Computed values

Task: estimate the HSE result for PdFe₂Br₆Cl₂ [No. 147].
Answer: sizes of the largest moments within atomic spheres (Fe) 3.80 μB, sizes of the largest moments within atomic spheres (Pd) 1.07 μB and sizes of the largest moments within atomic spheres (Cl) 0.19 μB

Q: What does r²SCAN give for NiAl2 [I4/mmm]?
A: The mean Bader basin volume (Ni) is 27.2 Å³ and the mean Bader basin volume (Al) is 8.7 Å³.

Task: estimate the r²SCAN result for Ru₂CuBa₃O₉ [No. 11].
Answer: mean Bader basin volume (Ba) 21.9 Å³, mean Bader basin volume (Cu) 8.9 Å³, mean Bader basin volume (Ru) 9.8 Å³ and mean Bader basin volume (O) 12.4 Å³

Task: estimate the r2SCAN+rVV10 result for BiCeCl₆ [No. 12].
Answer: formation energy -1.91 eV/atom

Task: estimate the HSE result for Hf2ON2 [P1].
Answer: calculated least direct gap 3.18 eV, calculated band gap with spin-orbit coupling 3.12 eV and calculated least direct gap with spin-orbit coupling 3.18 eV

Q: What does r2SCAN shifted to the HSE06 gap give for UCrBa₂S₆ [No. 12]?
A: The refractive index at long wavelengths is 2.77, the electronic permittivity is 7.67, the refractive index at 589 nm is 3.47, the birefringence at long wavelengths is 0.029, the birefringence at 589 nm is 0.105 and the onset of direct absorption at 1 per μm is 2.05 eV.

Q: What does r²SCAN give for Zn₃Cr₄Zr₂N₃ [No. 15]?
A: The largest spin moment within a sphere is 2.37 μB and the best other order less best altermagnet is -2.8 meV per magnetic atom.

Task: estimate the r²SCAN result for Sn₂Zn₄Y₃ [No. 12].
Answer: colour CIELAB (L*) 75, colour CIELAB (a*) 2, colour CIELAB (b*) 3 and colour CIELAB (C*) 4

Q: What does r2SCAN+rVV10 give for C₂₈H₃₆N₂O₄S₂ [No. 2]?
A: The quadrupole coupling size (S) is 29.5 MHz and the highest NQR line (S) is 15.1 MHz.

Q: What does r2SCAN+rVV10 give for La₄Sb₃Te [No. 13]?
A: The plasma frequency is 3.12 eV, the rms Fermi velocity is 6.62 ×10⁵ m/s, the resistivity times mean free path is 34.1 ×10⁻¹⁶ Ω m², the lowest plasma frequency is 3.01 eV, the highest plasma frequency is 3.18 eV and the resistivity times mean free path along best axis is 32.9 ×10⁻¹⁶ Ω m².

Q: What does r²SCAN give for Ga₂Au₅Ag [No. 71]?
A: The reflectance (450 nm) is 61 %, the reflectance (550 nm) is 70 %, the reflectance (633 nm) is 77 % and the reflectance (650 nm) is 78 %.

Q: What does r²SCAN give for Sc2MgB6 [P6/mmm]?
A: The formation energy is -0.67 eV/atom.